DFT results

Calculations on Ag7Cu3 in Amm2, No. 38 with PBEsol yield a V/N of 15.1 Å3/atom. With r²SCAN+rVV10, we obtain for CsH2I in Pmmn, No. 59 a formation energy from the elements of -0.97 eV/atom. Calculations on the Nb2Co(101) surface in I4/mcm, No. 140 (d_slab = 3.8 Å) with HISS+SOC (remark: doubtful: it includes the strain energy of another functional's geometry) yield a surface energy per unit area of 2.84 J m-2. With r2SCAN, we obtain for neutral antisite silver on the copper sublattice (AgCu) in Ba4Ag3Cu in Pmm2, No. 25 (supercell size: 32 atoms, reference: pure elements) a defect formation energy of -0.63 eV. Calculations on LaO3 in Cmcm, No. 63 with r2SCAN yield a V/N of 13.4 Å3/atom. With r²SCAN+D3(BJ), we obtain for HfTa2Nb2C5 in R-3m, No. 166 a D(E) averaged from about 0.4 eV below to about 0.4 eV above EF of 0.278 states/eV per atom. With PBEsol+DMFT, we obtain for palladium replacing copper (PdCu) in 2H β-CuCNS (1 of 8 replaced) a max. long-lived d moment (PM state) of 0.029 μ_B and a maximum equal-time d-shell moment of 0.538 μ_B. Calculations on the La3RhAg2In3(10-10) surface in P-62m, No. 189 (d_slab = 19.5 Å) with HSE06 yield a computed band gap of 0.00 eV. Calculations on beta-UNiO4 with PBEsol+U+SOC yield a largest local spin magnetic moment μ_spin of 1.782 μ_B and a maximum absolute m_orb over all atomic sites of 0.169 μ_B. With r2SCAN, we obtain for a neutral zinc vacancy defect (VZn) (site 1 of 2) in MgZn6O7 in R3, No. 146 (supercell size: 28 atoms, reference: pure elements) a defect formation energy of 6.23 eV. Calculations on the ordered In0.2Ga0.8As0.8Sb0.2(010) surface in Cm, No. 8 (d_slab = 6.2 Å) with HSE06 yield a mean nearest-neighbour distance of 2.486 Å, a distance between the top and bottom atomic planes of the slab of 4.815 Å and a shortest nearest-neighbor distance of 2.420 Å. With LDA, we obtain for iron replacing nickel (FeNi) (next to 9 Ni and 3 Pt) in Pt3Ni5 in C2/m, No. 12 (1 of 15 replaced) (remark: doubtful: it includes the strain energy of another functional's geometry) a substitutional energy of -0.49 eV. With rMS-RPBEl, we obtain for the Nb8In(110) surface in I4/mmm, No. 139 (d_slab = 13.9 Å) (remark: doubtful: it includes the strain energy of another functional's geometry) a surface energy per unit area of 2.54 J m-2. Calculations on Sb substituting for P in Sr3MgP in Pm-3m (1 in 8) with r2SCAN yield a unit-cell parameter a of 5.969 Å, an average distance from the dopant site to its 6 nearest neighbors of 3.102 Å and a change in cell volume per atom of 2.535 %. Calculations on the ordered Cs1.5Rb0.5NaAs(11-20) surface in P3m1, No. 156 (d_slab = 8.1 Å) with r2SCAN yield a computed band gap of 0.17 eV. With r²SCAN+D3(BJ), we obtain for a neutral aluminum vacancy defect (VAl) (site 3 of 3) in Sr2Zn3InAl4 in P-4m2, No. 115 (supercell size: 30 atoms, reference: pure elements) a defect formation energy of 0.79 eV. Calculations on Pt3Ni4 in R3m, No. 160 with PBEsol yield a V/N of 12.7 Å3/atom. Calculations on MgCuInTe3 in Cm with PBEsol yield a Voigt–Reuss–Hill shear modulus of 16.58 GPa, a Young's modulus (Voigt–Reuss–Hill average) of 44.32 GPa, a VRH Poisson's ratio of 0.337, a vL (polycrystal) of 3.576 km s⁻¹ and a polycrystalline transverse sound velocity of 1.773 km s⁻¹. Calculations on antimony replacing germanium (Sb(Ge)) in ordered ScVGe0.5Si0.5 in P4mm, No. 99 (1 of 4 replaced) with r2SCAN yield a unit-cell parameter a of 3.762 Å, a c lattice constant of 7.252 Å, an average distance from the dopant site to its 9 nearest neighbors of 2.796 Å and a change in cell volume per atom of 1.885 %. With r2SCAN, we obtain for neutral antisite magnesium on the gallium sublattice (MgGa) in InGaMgO4 in R3m, No. 160 (28-atom simulation cell) a cell spin magnetic moment of 0.999 μ_B and a largest local spin magnetic moment μ_spin of 0.513 μ_B. With HSE06, we obtain for MoIrSi in Pnma, No. 62 a D(E) averaged from about 0.4 eV below to about 0.4 eV above EF of 0.373 states/eV per atom. With rMS-RPBEl, we obtain for LaCu2GaSn in P4/nmm, No. 129 (remark: doubtful) a D(E) averaged from about 0.2 eV below to about 0.2 eV above EF of 0.437 states/eV per atom. Calculations on Y2PdGa7 in P4mm, No. 99 with r2SCAN yield a unit-cell parameter a of 4.177 Å and a c lattice constant of 10.77 Å. With PBEsol+DMFT, we obtain for the Co2NiCu3(11-20) surface in P3m1, No. 156 (d_slab = 3.7 Å) a max. long-lived d moment (PM state) of 1.573 μ_B, a maximum equal-time d-shell moment of 1.843 μ_B and a quasiparticle mass enhancement factor m*/mb of 5.241. With PBEsol, we obtain for aluminum replacing tin (AlSn) in Ti5Ga2Sn in Fmmm, No. 69 (1 of 4 replaced) a substitutional energy of 0.68 eV. Calculations on the (001) surface of VNiGe in Pnma (14.0 Å film) with LDA (VWN) yield a D(E) averaged from about 0.2 eV below to about 0.2 eV above EF of 0.875 states/eV per atom. With r2SCAN, we obtain for P substituting for S (4-fold site) in Pd3S8 in R-3 (1 in 24) a substitutional energy of -0.38 eV. Calculations on nitrogen replacing oxygen (NO) (3-fold site) in Zn2HfO4 in C2/m, No. 12 (1 of 20 replaced) with HSE06 yield a computed widest band gap in the vicinity of the Fermi level of 2.850 eV, a computed energy gap between occupied and unoccupied states of 2.850 eV, a cell spin magnetic moment of 1 μ_B and a largest local spin magnetic moment μ_spin of 0.654 μ_B. With PBEsol+SOC, we obtain for Rh4Co in C2/m, No. 12 a computed band gap of 0.00 eV. With r2SCAN, we obtain for UO3 in P212121 a formation energy from the elements of -3.22 eV/atom. Experiment gives UO3 (orthorhombic) a formation enthalpy of -1223.8 kJ/mol, or -3.171 eV/atom (298 K). Calculations on iron replacing ruthenium (FeRu) (next to 8 Al) in TiTa2Ru5Al2 in P4/mmm, No. 123 (10% Fe substitution) with v2-sregTM yield a D(E) averaged from about 0.4 eV below to about 0.4 eV above EF of 0.461 states/eV per atom. With optB88-vdW, we obtain for the Ru3Rh(100) surface in Imm2, No. 44 (d_slab = 8.1 Å) a computed band gap of 0.00 eV.